{"formula": "MnCrAs", "sg": "P4/nmm", "xc": "r²SCAN", "ρ [g cm⁻³]": 6.25, "E_coh [eV/atom]": 3.49, "Fermi-level density of states [per eV per atom]": 0.16}
{"formula": "HfGaS3", "sg": "P3m1", "xc": "HSE", "theoretical E_gap [eV]": 1.42}
{"formula": "MoSr2O4", "sg": "I4/mmm", "xc": "r2SCAN+U", "ρ [g cm⁻³]": 5.50, "energy relative to the most stable decomposition products [meV atom⁻¹]": -2}
{"formula": "TiBaF6", "sg": "R-3m", "xc": "r2SCAN+rVV10", "bulk modulus [GPa]": 64}